Simulation summary

MgCdSSe in Pmn21 by DFT-HSE06 => calculated smallest valence-to-conduction band gap at the same k-point 2.405 eV